An ordered monolayer of the alcohol C12H26O (R-OH → RO* + ½ H2, R = dodecyl) on pristine Co(0001) (5.44 molecules per square nanometre, with 2 in the computational cell) was studied in r2SCAN+rVV10 on rev-vdW-DF2 geometries (remark: not checked against measurements), where its average reaction energy per adsorbate (uncoated surface and gas as reference, negative = favourable) equals -1.75 eV and its work function Φ of the uncoated substrate equals 5.12 eV.